- atomic H adsorbed on Al/Ir-terminated IrAl(110) precovered with 3.9 Al per nm², slab cell with a surface area of 1.02 nm²: rev-vdW-DF2 shortest bond from adsorbate H to surface Al 1.60 Å
- SiHMe3 adsorbed on bare AlN(10-10), 1.08 intact molecules per nm²: r2SCAN+rVV10 (remark: at best metastable, as a reacted form is lower in r2SCAN+rVV10) shortest bond from adsorbate H to surface Al 1.84 Å, largest change in Si-H bond length on adsorption 0.033 Å, largest change in Si-C bond length on adsorption -0.017 Å, largest change in C-H bond length on adsorption 0.012 Å